Relaxed structures from a DFT study of C on Al's site at the threading edge (a-type) dislocation in AlN (P63mc)

They can include metastable forms and reference structures, such as a clean host or a free molecule. Learned potentials proposed many of the starting structures, and made any amorphous part.

The defect in the dipole's cell (Al339CN340, charge +1), relaxed in r2SCAN:
680
Lattice="26.4386 0 -0.0002 1.6211 26.9622 -0.0001 0 0 9.9566" pbc="T T T"
Al 19.314 16.433 0.007
Al 25.064 16.417 0.006
Al 18.108 19.339 0.012
Al 26.261 19.32 0.011
Al 20.352 21.888 0.038
Al 23.967 21.859 0.029
N 8.98 9.059 1.818
N 22.188 16.268 1.768
N 20.911 19.112 1.76
N 23.47 19.097 1.757
N 18.924 0.2 1.9
N 22.187 0.174 1.899
N 15.632 0.336 1.9
N 25.476 0.258 1.899
N 2.365 0.42 1.897
N 12.305 0.534 1.9
N 5.695 0.587 1.899
N 8.999 0.646 1.901
N 20.57 2.832 1.894
N 23.806 2.846 1.894
N 0.636 2.941 1.895
N 17.33 2.902 1.896
N 3.955 3.103 1.897
N 14.041 3.056 1.898
N 7.324 3.3 1.9
N 10.684 3.275 1.9
N 19.01 5.527 1.891
N 22.189 5.494 1.889
N 25.377 5.538 1.891
N 15.808 5.636 1.895
N 2.163 5.658 1.895
N 12.534 5.838 1.903
N 5.461 5.87 1.904
N 8.983 6.244 1.929
N 20.66 8.202 1.881
N 23.723 8.204 1.881
N 17.617 8.292 1.881
N 26.773 8.298 1.881
N 3.331 8.479 1.877
N 14.627 8.463 1.879
N 11.751 8.733 1.855
N 6.202 8.764 1.853
N 22.19 10.904 1.872
N 19.212 10.97 1.874
N 25.171 10.969 1.873
N 1.678 11.146 1.875
N 16.27 11.143 1.876
N 4.582 11.389 1.869
N 13.368 11.374 1.87
N 7.482 11.627 1.855
N 10.477 11.619 1.855
N 20.718 13.634 1.867
N 23.66 13.629 1.866
N 17.806 13.819 1.875
N 26.576 13.813 1.873
N 3.047 14.047 1.874
N 14.898 14.044 1.875
N 5.979 14.249 1.869
N 11.972 14.244 1.87
N 8.978 14.316 1.867
N 19.328 16.476 1.884
N 25.049 16.459 1.881
N 1.505 16.71 1.877
N 16.434 16.72 1.878
N 4.455 16.894 1.877
N 13.489 16.898 1.877
N 7.462 16.99 1.875
N 10.488 16.991 1.875
N 18.08 19.374 1.889
N 26.29 19.353 1.887
N 2.827 19.521 1.883
N 15.109 19.539 1.884
N 5.886 19.634 1.882
N 12.06 19.644 1.883
N 8.975 19.677 1.882
N 20.411 21.838 1.924
N 23.923 21.819 1.922
N 27.319 22.047 1.901
N 17.035 22.084 1.903
N 4.152 22.209 1.894
N 13.784 22.243 1.895
N 7.374 22.304 1.891
N 10.576 22.317 1.892
N 22.17 24.46 1.906
N 25.489 24.53 1.905
N 18.854 24.574 1.906
N 2.396 24.714 1.899
N 15.521 24.785 1.9
N 5.704 24.873 1.896
N 12.236 24.925 1.897
N 8.977 24.955 1.896
Al 22.187 20.649 2.332
Al 22.187 17.975 2.408
Al 18.937 2.012 2.474
Al 22.189 1.985 2.474
Al 15.658 2.146 2.474
Al 25.457 2.063 2.474
Al 2.327 2.217 2.475
Al 12.332 2.346 2.475
Al 5.668 2.394 2.475
Al 9 2.466 2.475
Al 20.591 4.633 2.475
Al 23.791 4.646 2.475
Al 0.576 4.737 2.476
Al 17.385 4.704 2.475
Al 3.851 4.894 2.478
Al 14.135 4.854 2.478
Al 7.223 5.098 2.495
Al 10.794 5.069 2.501
Al 19.107 7.324 2.478
Al 22.191 7.29 2.477
Al 25.28 7.334 2.478
Al 16.054 7.432 2.48
Al 1.905 7.451 2.48
Al 4.9 7.636 2.481
Al 13.062 7.611 2.482
Al 7.716 7.941 2.49
Al 10.227 7.915 2.486
Al 20.682 9.99 2.476
Al 23.7 9.992 2.476
Al 17.687 10.086 2.477
Al 26.699 10.091 2.477
Al 3.214 10.277 2.475
Al 14.738 10.263 2.475
Al 6.112 10.538 2.471
Al 11.838 10.514 2.47
Al 8.977 10.759 2.469
Al 19.212 12.75 2.477
Al 22.188 12.675 2.474
Al 25.168 12.747 2.477
Al 1.664 12.939 2.474
Al 16.282 12.938 2.474
Al 4.575 13.176 2.473
Al 13.372 13.164 2.473
Al 7.494 13.378 2.474
Al 10.458 13.372 2.474
Al 20.717 15.394 2.465
Al 23.656 15.388 2.464
Al 17.804 15.606 2.476
Al 26.575 15.597 2.476
Al 3.039 15.838 2.475
Al 14.904 15.838 2.475
Al 5.984 16.022 2.475
Al 11.963 16.019 2.476
Al 8.975 16.086 2.475
Al 24.94 18.245 2.451
Al 19.434 18.267 2.453
Al 1.399 18.498 2.482
Al 16.536 18.511 2.483
Al 4.391 18.678 2.476
Al 13.551 18.683 2.477
Al 7.442 18.771 2.474
Al 10.508 18.772 2.475
Al 18.615 21.114 2.461
Al 25.733 21.088 2.457
Al 2.578 21.294 2.47
Al 15.349 21.316 2.471
Al 5.792 21.417 2.472
Al 12.154 21.429 2.473
Al 8.977 21.462 2.473
Al 23.842 23.63 2.473
Al 20.493 23.65 2.474
Al 27.213 23.834 2.474
Al 17.133 23.877 2.474
Al 4.089 23.997 2.474
Al 13.843 24.036 2.474
Al 7.358 24.095 2.473
Al 10.597 24.11 2.474
Al 22.172 26.288 2.473
Al 25.467 26.345 2.473
Al 18.875 26.394 2.474
Al 2.357 26.51 2.474
Al 15.55 26.59 2.474
Al 5.682 26.671 2.473
Al 12.251 26.731 2.473
Al 8.978 26.758 2.473
N 7.685 7.846 4.341
N 10.26 7.828 4.341
N 8.976 10.73 4.327
N 22.185 17.918 4.259
N 24.935 18.22 4.348
N 18.937 2.026 4.386
N 22.189 1.999 4.385
N 25.458 2.084 4.384
N 2.327 2.245 4.386
N 15.657 2.165 4.388
N 5.67 2.421 4.39
N 12.327 2.371 4.391
N 8.999 2.489 4.391
N 20.593 4.643 4.379
N 17.39 4.714 4.381
N 23.79 4.658 4.379
N 0.571 4.753 4.38
N 3.844 4.915 4.385
N 14.14 4.871 4.386
N 7.234 5.127 4.393
N 10.773 5.103 4.392
N 19.113 7.322 4.37
N 22.191 7.291 4.37
N 25.274 7.334 4.37
N 1.888 7.444 4.368
N 16.07 7.422 4.369
N 4.866 7.611 4.361
N 13.094 7.584 4.362
N 20.681 9.984 4.365
N 23.7 9.986 4.365
N 17.685 10.074 4.366
N 26.701 10.081 4.365
N 14.735 10.243 4.365
N 3.216 10.258 4.363
N 6.115 10.509 4.352
N 11.835 10.486 4.354
N 19.206 12.738 4.363
N 22.188 12.667 4.358
N 25.173 12.737 4.363
N 1.674 12.922 4.363
N 16.271 12.919 4.364
N 13.361 13.143 4.362
N 4.586 13.156 4.361
N 7.5 13.359 4.351
N 10.451 13.352 4.351
N 20.715 15.377 4.356
N 23.656 15.372 4.356
N 17.8 15.589 4.36
N 26.579 15.58 4.358
N 3.043 15.822 4.366
N 14.899 15.82 4.367
N 5.989 16.01 4.362
N 11.959 16.006 4.363
N 8.975 16.076 4.361
N 19.439 18.242 4.351
N 1.379 18.486 4.378
N 16.555 18.497 4.379
N 4.381 18.673 4.374
N 13.56 18.676 4.374
N 7.439 18.77 4.371
N 10.51 18.771 4.372
N 18.637 21.12 4.399
N 25.708 21.095 4.397
N 2.56 21.305 4.389
N 15.367 21.323 4.389
N 5.785 21.428 4.382
N 12.162 21.437 4.382
N 8.978 21.472 4.38
N 23.842 23.639 4.401
N 20.492 23.66 4.403
N 17.135 23.895 4.392
N 27.209 23.855 4.391
N 4.086 24.02 4.387
N 7.358 24.115 4.384
N 10.599 24.128 4.384
N 13.845 24.054 4.387
N 22.171 26.296 4.393
N 18.873 26.409 4.392
N 25.467 26.363 4.39
N 2.358 26.538 4.387
N 15.548 26.613 4.39
N 5.684 26.698 4.387
N 8.979 26.781 4.387
N 12.25 26.753 4.388
N 22.185 20.667 4.453
Al 12.543 5.845 4.938
Al 5.446 5.879 4.937
Al 8.976 6.301 4.861
Al 8.979 8.999 4.939
Al 18.921 0.225 4.964
Al 22.189 0.199 4.964
Al 25.483 0.29 4.963
Al 15.623 0.365 4.963
Al 2.37 0.454 4.963
Al 5.698 0.614 4.961
Al 12.299 0.561 4.961
Al 8.998 0.669 4.96
Al 17.328 2.923 4.961
Al 20.571 2.851 4.962
Al 23.808 2.868 4.961
Al 0.638 2.967 4.96
Al 3.955 3.131 4.958
Al 14.038 3.081 4.958
Al 7.324 3.327 4.952
Al 10.681 3.304 4.952
Al 19.014 5.535 4.96
Al 22.19 5.504 4.96
Al 25.374 5.55 4.959
Al 15.818 5.644 4.955
Al 2.153 5.67 4.954
Al 20.66 8.198 4.963
Al 23.722 8.201 4.962
Al 17.619 8.283 4.963
Al 26.771 8.291 4.963
Al 14.632 8.445 4.963
Al 3.325 8.463 4.962
Al 6.207 8.726 4.953
Al 11.747 8.697 4.953
Al 22.19 10.891 4.965
Al 19.205 10.955 4.966
Al 25.177 10.955 4.965
Al 1.689 11.126 4.963
Al 16.259 11.121 4.963
Al 13.354 11.348 4.961
Al 4.595 11.364 4.961
Al 7.492 11.597 4.958
Al 10.464 11.589 4.958
Al 20.714 13.616 4.963
Al 23.663 13.612 4.963
Al 17.789 13.795 4.964
Al 26.592 13.789 4.964
Al 3.064 14.023 4.964
Al 14.88 14.019 4.964
Al 5.993 14.227 4.963
Al 11.957 14.222 4.963
Al 8.977 14.299 4.961
Al 22.187 16.269 4.979
Al 19.319 16.447 4.952
Al 25.058 16.431 4.951
Al 1.514 16.685 4.97
Al 16.425 16.693 4.971
Al 4.463 16.878 4.967
Al 13.481 16.88 4.968
Al 7.464 16.98 4.966
Al 10.485 16.98 4.966
Al 20.959 19.01 5.01
Al 23.424 18.992 5.014
Al 18.114 19.35 4.97
Al 26.255 19.331 4.967
Al 2.815 19.514 4.973
Al 15.12 19.529 4.973
Al 5.882 19.633 4.969
Al 12.064 19.641 4.969
Al 8.975 19.678 4.967
Al 23.956 21.846 4.978
Al 20.374 21.87 4.983
Al 17.03 22.105 4.972
Al 27.322 22.07 4.971
Al 4.152 22.227 4.968
Al 7.375 22.319 4.966
Al 10.577 22.33 4.966
Al 13.784 22.257 4.968
Al 22.171 24.484 4.97
Al 18.84 24.604 4.968
Al 25.501 24.562 4.967
Al 2.402 24.747 4.967
Al 15.513 24.812 4.966
Al 5.708 24.9 4.965
Al 12.233 24.947 4.964
Al 8.978 24.976 4.964
N 11.751 8.733 6.834
N 6.202 8.764 6.832
N 8.98 9.059 6.797
N 4.581 11.39 6.848
N 13.369 11.374 6.849
N 7.481 11.628 6.833
N 10.477 11.62 6.834
N 20.739 13.689 6.843
N 23.639 13.684 6.842
N 26.577 13.809 6.85
N 5.978 14.249 6.847
N 11.973 14.245 6.848
N 8.978 14.316 6.845
N 25.066 16.439 6.826
N 19.31 16.455 6.828
N 18.926 0.192 6.878
N 22.185 0.166 6.878
N 15.635 0.33 6.879
N 25.473 0.253 6.877
N 2.364 0.419 6.876
N 12.306 0.533 6.879
N 5.695 0.586 6.877
N 9 0.646 6.879
N 20.571 2.83 6.872
N 23.805 2.844 6.872
N 0.635 2.939 6.874
N 17.331 2.9 6.874
N 3.954 3.103 6.875
N 14.043 3.054 6.877
N 7.324 3.3 6.879
N 10.685 3.274 6.879
N 19.011 5.528 6.869
N 22.189 5.495 6.868
N 25.376 5.539 6.869
N 15.81 5.636 6.874
N 2.161 5.659 6.874
N 12.534 5.837 6.881
N 5.461 5.87 6.882
N 8.983 6.244 6.907
N 20.661 8.208 6.859
N 23.721 8.209 6.859
N 17.619 8.296 6.86
N 26.771 8.303 6.86
N 3.331 8.479 6.855
N 14.627 8.462 6.857
N 22.19 10.921 6.852
N 19.219 10.986 6.853
N 25.164 10.985 6.853
N 1.677 11.146 6.853
N 16.271 11.142 6.854
N 17.805 13.816 6.851
N 3.044 14.048 6.854
N 14.9 14.045 6.855
N 22.187 16.542 6.897
N 1.5 16.71 6.858
N 16.438 16.719 6.86
N 4.453 16.895 6.854
N 13.492 16.898 6.855
N 7.461 16.99 6.853
N 10.489 16.991 6.853
N 21.068 18.869 6.946
N 23.312 18.857 6.945
N 26.213 19.335 6.852
N 18.157 19.354 6.855
N 2.807 19.52 6.861
N 15.129 19.537 6.862
N 5.879 19.633 6.861
N 12.067 19.643 6.862
N 8.975 19.676 6.861
N 23.915 21.743 6.884
N 20.429 21.761 6.886
N 27.314 22.034 6.881
N 17.042 22.071 6.883
N 4.15 22.207 6.872
N 13.786 22.241 6.873
N 7.374 22.303 6.87
N 10.577 22.316 6.87
N 22.171 24.435 6.886
N 25.483 24.511 6.883
N 18.861 24.554 6.885
N 2.393 24.71 6.877
N 15.524 24.78 6.879
N 5.704 24.872 6.875
N 12.237 24.924 6.876
N 8.977 24.954 6.874
Al 6.112 10.538 7.449
Al 11.839 10.514 7.449
Al 8.977 10.759 7.447
C 22.189 18.022 7.416
Al 22.186 20.649 7.389
Al 18.615 21.101 7.446
Al 25.736 21.077 7.445
Al 20.497 23.614 7.442
Al 23.841 23.594 7.442
Al 18.938 2.008 7.452
Al 22.188 1.98 7.452
Al 15.66 2.142 7.452
Al 25.456 2.06 7.452
Al 2.326 2.216 7.453
Al 12.333 2.345 7.453
Al 5.667 2.394 7.453
Al 9 2.465 7.453
Al 20.591 4.632 7.453
Al 23.791 4.645 7.453
Al 0.575 4.737 7.454
Al 17.386 4.703 7.454
Al 3.85 4.894 7.456
Al 14.137 4.853 7.456
Al 7.223 5.098 7.473
Al 10.794 5.068 7.479
Al 19.109 7.326 7.456
Al 22.191 7.292 7.455
Al 25.278 7.336 7.456
Al 16.055 7.433 7.458
Al 1.903 7.452 7.458
Al 4.899 7.636 7.46
Al 13.063 7.61 7.46
Al 7.715 7.941 7.468
Al 10.227 7.915 7.465
Al 20.685 9.998 7.455
Al 23.697 9.999 7.455
Al 17.692 10.093 7.455
Al 26.694 10.098 7.454
Al 3.212 10.276 7.453
Al 14.739 10.262 7.453
Al 22.188 12.697 7.455
Al 19.226 12.771 7.451
Al 25.154 12.769 7.451
Al 1.663 12.937 7.452
Al 16.283 12.935 7.453
Al 4.574 13.176 7.451
Al 13.373 13.165 7.451
Al 7.494 13.378 7.452
Al 10.459 13.372 7.452
Al 23.662 15.447 7.456
Al 20.711 15.454 7.457
Al 17.8 15.595 7.455
Al 26.578 15.585 7.454
Al 3.038 15.84 7.454
Al 14.905 15.839 7.454
Al 5.983 16.023 7.454
Al 11.965 16.02 7.454
Al 8.975 16.087 7.453
Al 19.436 18.184 7.479
Al 24.94 18.164 7.478
Al 1.37 18.501 7.452
Al 16.564 18.512 7.453
Al 4.38 18.678 7.453
Al 13.562 18.683 7.454
Al 7.439 18.771 7.452
Al 10.51 18.773 7.453
Al 2.577 21.294 7.451
Al 15.35 21.315 7.452
Al 5.792 21.416 7.451
Al 12.155 21.428 7.452
Al 8.977 21.462 7.451
Al 27.212 23.826 7.452
Al 17.135 23.869 7.452
Al 4.089 23.995 7.452
Al 13.843 24.035 7.453
Al 7.358 24.095 7.452
Al 10.598 24.109 7.452
Al 22.172 26.274 7.451
Al 25.463 26.335 7.451
Al 18.879 26.383 7.451
Al 2.356 26.507 7.453
Al 15.552 26.587 7.452
Al 5.682 26.67 7.452
Al 12.251 26.73 7.452
Al 8.978 26.758 7.451
N 22.187 17.93 8.975
N 19.113 7.322 9.348
N 22.191 7.291 9.348
N 25.273 7.334 9.348
N 1.888 7.443 9.346
N 16.07 7.421 9.347
N 4.866 7.611 9.339
N 13.094 7.584 9.341
N 7.686 7.846 9.319
N 10.26 7.828 9.319
N 20.681 9.984 9.342
N 23.7 9.986 9.342
N 17.685 10.073 9.343
N 26.701 10.08 9.342
N 14.735 10.242 9.343
N 3.217 10.257 9.342
N 6.115 10.509 9.33
N 11.835 10.486 9.332
N 8.976 10.729 9.305
N 19.205 12.736 9.336
N 22.188 12.669 9.336
N 25.174 12.735 9.335
N 1.676 12.919 9.342
N 16.27 12.917 9.343
N 13.361 13.143 9.34
N 4.586 13.156 9.339
N 7.5 13.359 9.329
N 10.451 13.352 9.329
N 20.689 15.369 9.317
N 23.683 15.363 9.316
N 17.798 15.584 9.343
N 26.582 15.575 9.342
N 3.045 15.822 9.344
N 14.898 15.82 9.345
N 5.989 16.011 9.34
N 11.958 16.007 9.341
N 8.975 16.076 9.339
N 19.41 18.202 9.338
N 24.967 18.179 9.335
N 1.381 18.489 9.345
N 16.554 18.5 9.347
N 4.382 18.673 9.35
N 7.44 18.77 9.349
N 10.51 18.771 9.349
N 18.937 2.025 9.364
N 22.189 1.998 9.363
N 25.458 2.084 9.362
N 2.327 2.245 9.363
N 15.657 2.165 9.365
N 5.67 2.421 9.368
N 12.327 2.37 9.369
N 8.999 2.489 9.369
N 20.593 4.643 9.357
N 17.39 4.714 9.359
N 23.79 4.658 9.357
N 0.571 4.753 9.358
N 3.844 4.915 9.363
N 14.14 4.871 9.364
N 7.234 5.127 9.371
N 10.774 5.103 9.37
N 13.56 18.676 9.35
N 22.194 20.69 9.386
N 18.643 21.108 9.384
N 25.701 21.082 9.384
N 2.56 21.305 9.368
N 15.366 21.323 9.368
N 5.785 21.428 9.36
N 12.162 21.437 9.361
N 8.978 21.473 9.358
N 23.844 23.634 9.367
N 20.488 23.656 9.368
N 17.136 23.892 9.369
N 27.207 23.851 9.367
N 4.086 24.019 9.365
N 7.358 24.115 9.363
N 10.599 24.128 9.362
N 13.845 24.054 9.365
N 22.171 26.294 9.369
N 18.873 26.409 9.368
N 25.467 26.362 9.366
N 2.357 26.537 9.365
N 15.548 26.613 9.368
N 5.684 26.698 9.365
N 8.979 26.781 9.365
N 12.25 26.753 9.366
Al 8.976 6.301 9.839
Al 18.921 0.225 9.941
Al 22.189 0.199 9.941
Al 25.483 0.29 9.94
Al 15.623 0.366 9.94
Al 2.37 0.453 9.941
Al 5.698 0.614 9.939
Al 12.299 0.561 9.939
Al 8.998 0.669 9.938
Al 17.328 2.923 9.939
Al 20.571 2.851 9.94
Al 23.808 2.867 9.939
Al 0.638 2.967 9.938
Al 3.955 3.131 9.936
Al 14.038 3.081 9.936
Al 7.324 3.327 9.93
Al 10.681 3.304 9.93
Al 19.014 5.535 9.937
Al 22.19 5.504 9.938
Al 25.374 5.549 9.937
Al 15.818 5.644 9.933
Al 2.153 5.67 9.932
Al 12.543 5.845 9.917
Al 5.447 5.879 9.915
Al 20.66 8.197 9.941
Al 23.722 8.2 9.94
Al 17.619 8.282 9.941
Al 26.771 8.291 9.94
Al 14.632 8.444 9.941
Al 3.325 8.463 9.94
Al 6.207 8.726 9.931
Al 11.747 8.697 9.931
Al 8.979 8.999 9.917
Al 22.19 10.89 9.943
Al 19.204 10.953 9.942
Al 25.178 10.953 9.942
Al 1.689 11.124 9.942
Al 16.259 11.119 9.942
Al 13.354 11.348 9.939
Al 4.595 11.364 9.939
Al 7.493 11.597 9.936
Al 10.464 11.589 9.936
Al 20.71 13.61 9.945
Al 23.667 13.606 9.945
Al 17.788 13.791 9.944
Al 26.593 13.785 9.944
Al 3.064 14.023 9.942
Al 14.88 14.019 9.942
Al 5.993 14.227 9.941
Al 11.957 14.222 9.941
Al 8.977 14.299 9.939
Al 22.188 16.252 9.854
Al 1.516 16.687 9.945
Al 16.423 16.695 9.945
Al 4.464 16.878 9.946
Al 13.48 16.88 9.946
Al 7.465 16.98 9.944
Al 10.485 16.98 9.944
Al 20.944 19.05 9.856
Al 23.441 19.034 9.854
Al 5.882 19.633 9.947
Al 12.063 19.641 9.947
Al 8.975 19.677 9.945
Al 4.153 22.228 9.948
Al 7.375 22.319 9.945
Al 10.577 22.33 9.944
Al 13.783 22.258 9.947
Al 22.17 24.482 9.945
Al 18.839 24.607 9.945
Al 25.501 24.563 9.945
Al 2.402 24.746 9.945
Al 15.513 24.811 9.944
Al 5.708 24.9 9.943
Al 12.233 24.947 9.943
Al 8.978 24.976 9.942
Al 2.816 19.513 9.951
Al 15.119 19.528 9.951
Al 17.028 22.103 9.955
Al 27.324 22.068 9.955
